Simulation summary

According to DFT (LDA), AuPt₃Ce₄ [Pmm2] has a magnetic moment of 0.21 μB per atom.

At the DFT-PBEsol level, NiPtCo₅Fe₇ [P4mm] (at a pressure of 20 GPa) shows a magnetic moment of 1.98 μB per atom.

At the WC level, Fe₃PdPt₂ [P3m1] shows a magnetic moment of 1.63 μB per atom.

At the SOGGA level, PtCo₄V₂GeSi₄ [I4mm] (at a pressure of 5 GPa) shows a magnetic moment of 0.18 μB per atom.